We ran HSE06 on a nickel atom occupying a boron lattice site in cubic BN (boron nitride) in F-43m, no. 216 (charge state 0, 3 unpaired spins) (remark: its small supercell probably lowers the symmetry; from a small supercell, whose images affect the defect strongly) and found that its Ni–N distance to the 4 nearest N neighbors is 1.77 Å and its stretching force constant between nickel and each of its 4 nearest nitrogen atoms is 20.9 eV/Å². When the nickel interstitial in GaN (gallium(III) nitride) (net charge: +2, number of unpaired electrons: 2) is calculated with PBEsol, the Ni–N distance to the 3 nearest N neighbors is 2.04 Å, the stretching force constant between nickel and each of its 3 nearest nitrogen atoms is 5.2 eV/Å², the Ni–Ga distance to the 3 nearest Ga neighbors is 2.28 Å, the stretching force constant between nickel and each of its 3 nearest gallium atoms is 9.0 eV/Å², the nickel–nitrogen separation for the 4th to 6th closest neighbouring nitrogen atoms is 2.42 Å and the radial spring constant between nickel and the 4th to 6th closest nitrogen atoms is -0.4 eV/Å². When the nickel interstitial in AlN (aluminum nitride) (net charge: +2, number of unpaired electrons: 2) is calculated with r2SCAN, the Ni–N distance to the 3 nearest N neighbors is 2.05 Å, the stretching force constant between nickel and each of its 3 nearest nitrogen atoms is 5.7 eV/Å², the Ni–Al distance to the 3 nearest Al neighbors is 2.21 Å, the stretching force constant between nickel and each of its 3 nearest aluminum atoms is 10.2 eV/Å², the nickel–nitrogen separation for the 4th to 6th closest neighbouring nitrogen atoms is 2.24 Å and the radial spring constant between nickel and the 4th to 6th closest nitrogen atoms is 0.7 eV/Å².